Computed values

Au4 Ga2 In2 Sr3 in P3̄m1, no. 164 was studied in r2SCAN, where its n(Ga 4s) per atom summed over filled states equals 1.6, its Ga 4s-band center vs. EF (occupied states) equals -6.09 eV, its n(Ga 4p) per atom summed over filled states equals 2.7 and its Ga 4p-band center vs. EF (occupied states) equals -2.03 eV.

Rb6H4Se in Cmcm was studied in HSE06, where its calculated band-gap energy equals 3.09 eV.

Within r2SCAN, Pd3 Zn5 in Fmmm, no. 69 is found to have a plasma frequency of 6.90 eV, a square root of the mean-square Fermi velocity of 8.50 ×10⁵ m/s, a λ × ρ0 of 9.71 ×10⁻¹⁶ Ω m², a lowest plasma frequency ωp of 5.89 eV, a maximum plasma frequency of 8.08 eV and a ρ0λ along the best axis of 7.49 ×10⁻¹⁶ Ω m².

Within r2SCAN, In1 Np2 Pt2 in P4/mbm, no. 127 is found to have a dNN(Np–Pt) of 2.89 Å and a dNN(Pt–In) of 3.03 Å.

Within r2SCAN, Co1 Ge2 Ni1 Y1 in I4̄m2, no. 119 is found to have a n(Ge 4s) per atom summed over filled states of 1.4, a Ge 4s-band center vs. EF (occupied states) of -9.42 eV, a n(Ge 4p) per atom summed over filled states of 3.1 and a Ge 4p-band center vs. EF (occupied states) of -3.60 eV.

B3 Br5 C6 La9 in Pmmn, no. 59 was studied in r2SCAN, where its dNN(B–C) equals 1.48 Å, its dNN(La–C) equals 2.43 Å, its dNN(La–B) equals 2.64 Å and its dNN(La–Br) equals 3.13 Å.

Cu1 Ta3 in Cmmm, no. 65 was studied in r2SCAN, where its plasma frequency equals 5.80 eV, its square root of the mean-square Fermi velocity equals 5.03 ×10⁵ m/s, its λ × ρ0 equals 7.99 ×10⁻¹⁶ Ω m², its lowest plasma frequency ωp equals 4.85 eV, its maximum plasma frequency equals 6.72 eV and its ρ0λ along the best axis equals 5.68 ×10⁻¹⁶ Ω m².

Within HSE06, Ag5 Br2 F5 in P1̄, no. 2 is found to have a size of the largest magnetic moment inside any silver atomic sphere of 0.37 Bohr magnetons and a size of the largest magnetic moment inside any fluorine atomic sphere of 0.15 Bohr magnetons.

Cs2 K2 O4 Ru1 in C2/m, no. 12 was studied in r²SCAN shifted to the HSE06 gap, where its calculated onset energy in excess of the band gap Eg equals 0.13 eV, its photon energy at which the direct absorption coefficient reaches 10 μm⁻¹ equals 3.59 eV, its direct absorption coefficient at 589 nm equals 1.4 per μm and its theoretical maximum power conversion efficiency of a 0.5 μm thick solar cell from direct absorption equals 8.0 %.

CsKMoSe4 in P21/m was studied in r²SCAN+rVV10, where its dNN(Mo–Se) equals 2.31 Å, its dNN(K–Se) equals 3.30 Å and its dNN(Cs–Se) equals 3.63 Å.

Se1 Si3 Te4 Y8 in R3̄m, no. 166 was studied in r²SCAN+rVV10, where its volume-normalized absorption cross section of a small nanosphere in water (400–700 nm) equals 15 μm²/μm³ and its volume-normalized absorption cross section of a small nanosphere in water (700–1350 nm) equals 5.9 μm²/μm³.

Within r2SCAN, Al5 Ba2 Ca3 Sn1 in P6̄m2, no. 187 is found to have a DOS(EF) (with SOC) of 0.26 per eV per atom.

Ca3 Ge4 Ni2 in C2/m, no. 12 was studied in r2SCAN, where its n(Ni 3d) per atom summed over filled states equals 8.9, its Ni 3d-band center vs. EF (occupied states) equals -2.02 eV, its n(Ge 4s) per atom summed over filled states equals 1.6, its Ge 4s-band center vs. EF (occupied states) equals -8.62 eV, its n(Ge 4p) per atom summed over filled states equals 3.4 and its Ge 4p-band center vs. EF (occupied states) equals -2.69 eV.

HgInBF4 in C2/m was studied in r²SCAN+rVV10, where its hole effective mass at 28° from the c* axis equals 0.19 m0, its hole effective mass along b equals 0.35 m0 and its effective hole mass 6° away from the [101̄] direction equals 27 m0.

Within r²SCAN + SOC, Ba1 Cd1 F8 Zn2 in P1̄, no. 2 is found to have a spin splitting ΔEVB of 0.00 meV, a valence-band spin-splitting coefficient α of 0.00 eV Å, a spin-splitting energy ΔE (CB) of 0.00 meV and a spin-splitting parameter α of the conduction band of 0.00 eV Å.

Within r²SCAN+rVV10, Br6 Fr2 Gd1 Li1 in Fm3̄m, no. 225 is found to have a cell volume per atom of 33.9 Å³/atom.